First-principles data

Ge at the [12̄10](101̄3) STGB in hcp Ru (tilt axis [12̄10], boundary plane (101̄3)), Ru substitutional site, 3.6 Å off the boundary plane, 1 solute/0.67 nm²
functional: r2SCAN meta-GGA
remark: this method missed its lab check
segregation energy from a substitutional site in bulk Ru (negative if bound): -0.01 eV